{"compound": "reaction Al(dmap)(CH3)* → Al(dmap)* + CH3* on Ni(111)", "system": "dmap: 1-dimethylamino-2-propoxide", "method": "harmonic transition-state theory on RPBE//rev-vdW-DF2", "log10 of the forward rate constant in s⁻¹ (200 °C)": 9.2, "log10 of the forward rate constant in s⁻¹ (300 °C)": 9.8, "log10 of the forward rate constant in s⁻¹ (400 °C)": 10.2, "log10 of the backward rate constant in s⁻¹ (300 °C, per site at unit coverages)": 6.3}